Compound	Space group	Case	Theory	Remark	Electron effective mass m* [m_e]
monoclinic K2Li2HfS4	No. 12	+1.12% shear strain between [010] and [001]	r²SCAN+rVV10+SOC	doubtful	0.55
orthorhombic Sc2S2Te	No. 71	-1.5% biaxial strain in the (001) plane	GGA-PBEsol	-	0.49
cubic MgBe3Se4	No. 215	-	WC	-	0.41
cubic SnS2	No. 227	+1.2% shear strain between [001] and [110]	r²SCAN	-	0.42
C2H9N4O4P	Cc	-	PBEsol+D3	doubtful	3.14
Na2O	P42/mnm	-	WC	-	0.28
trigonal NaAgBaMnV2O8	No. 156	-	rMS-RPBEl	-	0.80
α-Mg2C3	-	+2% biaxial strain in the (001) plane, other dimensions held	rSCAN	-	0.47
orthorhombic Ca2BiInS5	No. 36	at 6 GPa	r²SCAN	-	0.31
monoclinic C26H16O2	No. 14	+3% biaxial strain in the (010) plane, other dimensions held	r²SCAN+D3(BJ)	-	1.97
tetragonal SrPbSn2O6	No. 121	+1.5% biaxial strain in the (100) plane	DFT-LDA	-	0.43
cubic ordered Mg0.25Hg0.75S	No. 215	-	r²SCAN	-	0.10
trigonal MgZn5S3Te3	No. 156	-	DFT-LDA	-	0.11
bromoform (CHBr3)	No. 173	at 8 GPa	HSE06+D3	-	0.68
Ga2Te5	I4/m	+3.38% shear strain between [001] and [100]	GGA-PBEsol	doubtful	0.15
In4Ta2O11	P-1	-	r²SCAN	-	0.36
orthorhombic ordered Rb0.8K0.2I	No. 71	-	GGA-PBEsol	-	0.32
orthorhombic C8H4Cr2Te8P2	No. 64	-	r²SCAN	doubtful	0.65
CdAl4SbAs3Se	Pm	+1.5% biaxial strain in the (100) plane	HSE	-	0.12
monoclinic SnSe	No. 11	-2% uniaxial strain along [100]	rVV10	doubtful	0.21
monoclinic In3Ga4P6As	No. 8	-2.25% biaxial strain in the (100) plane	GGA-PBEsol	-	0.08
Zn4S2SeTe	P3m1	+2% uniaxial strain along [0001]	r²SCAN	-	0.16
triclinic C10H6Cl2N2S2	No. 2	at 1 GPa	PBEsol+D3(BJ)	-	0.95
monoclinic B6As5Sb	No. 8	+2% biaxial strain in the (001) plane, other dimensions held	GGA-PBEsol	-	0.29